Simulation summary

[rev-vdW-DF2] CCHCHCHC adsorbate on Ni(111): net QTAIM charge on the adsorbate = -0.74 e, Δφ on adsorption at 0.85 nm² per adsorbate = -0.71 eV, top harmonic vibrational frequency of the adsorbed species = 3078 cm⁻¹
[CCSD(T)//ωB97X-D3(BJ)] gas-phase dissociation AlMe2(OH2) → AlMe(OH2) + CH3 (remark: not checked against measurements): 0 K bond dissociation energy = 2.07 eV
[ωB97M-V//PBE0-D3(BJ)] gaseous SbI: ground-state multiplicity = 3
[PBE0-D3(BJ)//ωB97X-D3(BJ)] gaseous InCl(OEt), name: chloro(ethoxo)indium (remark: not checked against measurements; the ion is at best metastable): adiabatic ionisation potential (AIP) = 7.56 eV
[RPBE on r2SCAN+rVV10 geometries] one Pb atom adsorbed on freestanding graphene with an SW defect (remark: not checked against measurements): penetration barrier through the sheet from the landing site = 8.48 eV
[HSE06 on r2SCAN+rVV10 geometries] Pca2_1 ZrO2:(Y,Ce) with 12.5% Y and 6.25% Ce on the cation sublattice and 3.12% charge-compensating V_O on the O sublattice, fully relaxed, one Zr26Y4Ce2O62 SQS, uniform switching through the tetragonal P4_2/nmc structure (remark: not checked against measurements; the polar phase is strongly distorted; includes an atom's hop to another site; the path passes a structure below both polar states): energy barrier to polarisation reversal, ΔEb = 9.3 meV per formula unit
[DFT-HSE06] cubic indium oxide, vanadium incorporated on the In sublattice, C2 site of the In sublattice, net charge +2: V self-force constant along the softest principal axis = 27.2 eV/Å², intermediate principal on-site spring constant k_mid of vanadium = 31.6 eV/Å², on-site force constant of V along the stiffest direction = 35.0 eV/Å²
[rev-vdW-DF2//r2SCAN+rVV10] W (110), bare, reaction HfCp(NMe2)3 → C11H22HfN3* + H* (by C-H scission; HfCp(NMe2)3 = (cyclopentadienyl)tris(dimethylamido)hafnium) at a full inhibitor layer of acetic acid (bound by AcOH → C2H3O2* + ½ H2; 7.4 per nm²), less one molecule per cell,, A = 1.48 nm² per cell (remark: not checked against measurements; a product has no bond to the surface, and might desorb): reaction energy from the separated reactants to the adsorbed products = 0.69 eV